When one H2 molecule in amorphous GeSe2 (at one cell's bottleneck, in a ring of 10 Ge and 10 Se atoms, centred 2.5 Å from the nearest atom of the undisturbed glass, closest contact H to Se 2.54 Å) is calculated with rev-vdW-DF2 on r2SCAN+rVV10 geometries (remark: not checked against measurements; a learned potential made the glass), the overall permeation barrier along the optimal minimum-energy path (MEP) through the glass, referenced to the isolated gas species is 0.14 eV and the E_TS − E_min for diffusion (TS: highest point of the easiest path through the glass, min: lowest-energy site) is 0.27 eV.
When an H atom (of a hydroxyl; nearest O at 0.980 and 1.88 Å; its O has Ga at 1.82 Å (which has 4 O), Ga at 2.05 Å (6 O)) at interstitial H (charge -1; as a hydroxyl; nearest metals Ga at 2.3 Å, Ga at 2.6 Å, In at 2.7 Å, Ga at 2.8 Å and Ga at 3.1 Å) in amorphous InGaO_x (In/Ga = 1/5) is calculated with LAK on r2SCAN geometries (remark: such values missed their lab check, which had only other elements; a learned potential made the glass; metals trap two of the electrons, and in HSE06 such forms are almost never as stable as charge +1), the ²H quadrupole coupling constant C_Q is 0.247 MHz and the quadrupolar asymmetry parameter η_Q is 0.04.
We ran r2SCAN+rVV10 on a coherent periodic TiO2/GeO2 multilayer in the anatase structure with (100)-oriented layers (2 and 2 cation planes in turn, stress-free, space group Pmna, the ideal anatase cell's axes) (remark: this method missed its lab check) and found that its wavenumber of the soft transverse optical phonon polarised along a is 297 cm-1, its polar soft-mode frequency ω_SM along b is 286 cm-1, its soft phonon frequency for polarization along c is 323 cm-1, its fraction of the a-axis ionic permittivity due to the soft mode is 0.51, its soft-mode fraction of the ionic dielectric constant along b is 0.52 and its c-axis soft-mode contribution normalized to the c-axis ionic dielectric constant is 0.24.
When an extra W atom in amorphous Al3O3N (charge 0, mean over cells) is calculated with HSE06 on r2SCAN geometries (remark: not checked against measurements; a learned potential made the glass; charge or spin leaves the guest in some cells; an electronic state is unsure; a lower path may be missing), the activation barrier for moving 10 Å from the ground-state site is 4.41 eV.
When Re_5/ZnO(10-10) (wurtzite, bare surface) (most stable horizontal arrangement) is calculated with r2SCAN+rVV10 (remark: the flat form isn't level), the shortest intracluster Re–Re distance is 2.25 Å, the d_min(O_surf) is 1.95 Å, the Q_Bader of the cluster is 0.87 e, the net Hirshfeld spin moment of the cluster is 2.9 μB and the E_adh, frozen free-cluster reference (positive = bound) is 8.90 eV.
We ran rev-vdW-DF2 on a bilayer of GaSe-type GaInSe2 (Se-Ga-In-Se from the bottom) on ZrSe2 in AbC AccA stacking (anion positions in capital letters, lowest plane first, strained to remove the lattice mismatch) (remark: not checked against measurements) and found that its VBM relative to the vacuum level above is -6.095 eV and its vacuum-aligned CBM (top-side vacuum reference) is -5.501 eV.
We ran r2SCAN on r2SCAN+rVV10 geometries on a vacuum-separated HfO2 (001) slab containing 6 cation layers and constructed from the monoclinic structure (space group P21/c) (p(2×1), clean surfaces, 2 substitutional Lu at Hf sites with 1 O vacancy per 53 Å² cell, dopants in the surface cation layer) (remark: the same calculation in r2SCAN+rVV10 missed its lab check) and found that its energy change on moving Lu from the film's middle to the site, negative if favorable is -0.820 eV per Lu.
When Cu in an interstitial position paired with Zn replacing Al (Cu_i–Zn_Al) in α-alumina (charge 0, atom: Cu with 6 O at 2.00 to 2.14 Å and 2 Al at 2.17 to 2.31 Å, part of the defect) is calculated with PBEsol ΔSCF on r2SCAN geometries (remark: such values missed their lab check, which had only other elements), the ΔE_B(Cu 2p) relative to Cu_Al (q = -2) is 2.37 eV.
We ran RPBE on rescaled r2SCAN geometries on a suspended (110)-oriented film, 0.64 nm in thickness, of purple plague (space group Fm-3m) (3-layer slab) and found that its Fermi-level DOS per atom is 0.438 states/(eV atom).
We ran r2SCAN-D4//ωB97X-D3(BJ) on the homogeneous gas-phase reaction in which SiH(CH3)2(N(CH3)2) exchanges a ligand with BH3 to yield SiH2(CH3)(N(CH3)2) and BH2CH3 (remark: not checked against measurements) and found that its molar reaction enthalpy Δ_rH at T = 298 K is -11.4 kJ/mol.
We ran DFT (r2SCAN) on B trapped at a vacancy of Ru in RuO2 (space group P42/mnm) (remark: not checked against measurements; run without spin, though r2SCAN would give the crystal moments) and found that its base-10 logarithm of the number of vacancies per host atom needed to bind half of the boron atoms at 100 °C is -39.3, its base-10 logarithm of the number of vacancies per host atom needed to bind half of the boron atoms at 400 °C is -22.1 and its base-10 logarithm of the number of vacancies per host atom needed to bind half of the boron atoms at 800 °C is -14.1.
When a single Al adatom at an A step (with a square microfacet) of Au(111) is calculated with transition-state theory on PBEsol with r2SCAN+rVV10's prefactor (remark: the same calculation in r2SCAN+rVV10 missed its lab check on barriers; the adatom is metastable, as it's lower once it enters or rearranges the surface; only a scale, as the barrier is under 3 kT), the terrace site-to-site jump frequency per path at 100 °C is 2.5e+11 s⁻¹, the terrace site-to-site jump frequency per path at 250 °C is 5.4e+11 s⁻¹ and the terrace site-to-site jump frequency per path at 400 °C is 8.3e+11 s⁻¹.
We ran rev-vdW-DF2 on the band of the scissor of CH2 bonded to C and N (mixed with the antisymmetric deformation of CH3 bonded to C; 2 modes per cell) at the reacting site after the step Si-H* + Hf(NEtMe)4 → Si-Hf(NEtMe)3* + HNEtMe on H/Si0.5Ge0.5(100)-(2×1) with two H per dimer (one on each atom) (1.2 nm² supercell) (remark: one random arrangement of the alloy; the product may have lower forms) and found that its intensity-weighted harmonic frequency ΣI_iω_i/ΣI_i is 1415 cm-1.
We ran DFT (r2SCAN) on the Σ5 (310)[001] symmetric tilt CSL boundary in L1₂ Al3Sc with Sc substituted by Zn (solute on the roomiest Sc site, 1.06 nm² of boundary per solute atom) (remark: not checked against measurements; the solute relaxes over 1 Å off that site) and found that its segregation energy from substitutional solution in the Al3Sc bulk (negative when the solute is bound) is -0.59 eV.
We ran r2SCAN+rVV10 on planar-constrained hexagonal h-AlN with 16.7% of the cations replaced by Ca and 16.7% by Ti (Al32Ca8Ti8N48 SQS supercell, one configuration, coherent with wurtzite (0001) at +2% biaxial strain) and found that its Q_Bader(Al), mean is 2.51 e, its Q_Bader(Ca), mean is 1.38 e, its Q_Bader(Ti), mean is 2.03 e and its Q_Bader(N), mean is -2.24 e.
When F on O's site next to Si on Y's site in cubic Y2O3 (space group Ia-3) (charge 0, C1 symmetry, local vibrational mode: the 3rd highest of 3) is calculated with PBEsol at r2SCAN's lattice (remark: its lab check passed, but had no case like this), the harmonic frequency ω is 671 cm-1.
We ran r2SCAN with HSE06 band edges on Cu replacing Zn (Cu_Zn) in ZnMgO2 (space group Pmc21) (alloy with an ordered atomic arrangement) (remark: this method missed its lab check) and found that its maximum stable charge state is 1 e and its q_min (lowest stable charge state) is -1 e.
When an intermediate of the gas-phase ligand exchange AlF3 + BBr3 → AlBrF2 + BBr2F (singlet, with both the old and the new bonds) is calculated with PBE0-D3(BJ)//ωB97X-D3(BJ) (remark: not checked against measurements), the 298 K enthalpy referenced to the isolated reactants is -72.5 kJ/mol.
We ran HSE06 on r2SCAN+rVV10 geometries on B1-phase AlN with B occupying 4.17% and Y occupying 4.17% of cation sites (fully relaxed Al44B2Y2N48 supercell, one special quasi-random structure) (remark: not checked against measurements) and found that its valence band edge relative to the wurtzite VBM, with levels aligned at the anions is 0.89 eV and its ΔE_c relative to wurtzite (anion-aligned) is 0.10 eV.
When the reaction CH3N(CH3)CH2C(CH3)O* → CH3CCH2N(CH3)CH3* + O* on Al-terminated Ni2Al3(10-11) is calculated with optB88-vdW//rev-vdW-DF2 (remark: the same calculation in rev-vdW-DF2 missed its lab check; the barrier may be far too high, as the path may not begin at the reactant's lowest pose), the energy barrier for the surface reaction from the adsorbed initial state is 0.91 eV and the energy of the activated complex relative to the reactant in the gas phase is -2.40 eV.
When an O atom (bonded to 2 In and 2 Zn; 3.19 Å from the defect) at an O vacancy with one H 2.2 Å away (charge -1; as H on metal; the missing O was bonded to 2 In and 1 Zn; the metals nearest to the vacant site are In at 1.6 Å, In at 1.8 Å, Zn at 2.3 Å, In at 3.2 Å and In at 3.3 Å) in amorphous InZnO_x (In/Zn = 1/1) is calculated with DFT (r2SCAN) (remark: not checked against measurements; a learned potential made the glass; the structure isn't a minimum in HSE06; it may ionize in a larger cell; metals trap two of the electrons, and in HSE06 such forms are almost never as stable as charge +1; without the cell's charged background, about 0.2 eV higher per unit of positive charge; with the core hole its sign may differ), the O 1s XPS binding energy shift (initial-state approximation) referenced to the mean of all O sites in the defect-free film is 0.12 eV and the initial-state O 1s core-level binding energy shift relative to the same atom in the defect-free structure is -0.12 eV.
We ran ωB97M-V//r2SCAN+rVV10 on the reaction Zr(HCOO)3* + F* + HCOOH(g) → Zr(HCOO)4* + HF(g) at a top Zr atom (originally bonded to 6 F) on (-111) face of β-ZrF4 (surface unit cell of 1.80 nm²) (remark: not checked against measurements; a state may be metastable) and found that its ligand-uptake reaction energy is 0.18 eV.
We ran r2SCAN with a full core hole on an O atom (neighbours Ga at 1.86 Å (which has 4 O), Ga at 1.90 Å (5 O), In at 2.14 Å (6 O)) in a-In–Ga–Zn–O with cation ratio In:Ga:Zn = 2:2:1 (non-defective cell, melt-quench realization 6, spectrum broadened by 1 eV, photon energies calibrated using the experimental ZnO peak) (remark: such values missed their lab check; a learned potential made the glass) and found that its X-ray absorption onset E_onset at the O K edge (0.25 Mb criterion) is 532.34 eV, its O K-edge XAS centroid (528–548 eV) is 538.81 eV, its X-ray absorption peak energy E_p (O K edge, 1st of 3 peaks) is 534.2 eV, its O K-edge XAS peak position (peak 2 of 3) is 537.5 eV and its hν at O K-edge XAS peak 3 of 3 is 545.4 eV.
When the solute Zn on the (111) surface of Cu (space group Fm-3m) (unreconstructed, with the A step (close-packed, with a square microfacet), on the vicinal (557) surface with terraces 12.4 Å wide, one Zn per 7.6 Å of step, with Zn attached to the step as an adatom) is calculated with DFT (PBEsol) (remark: converged only to about 0.04 eV), the ΔΦ relative to the clean surface is -0.08 eV.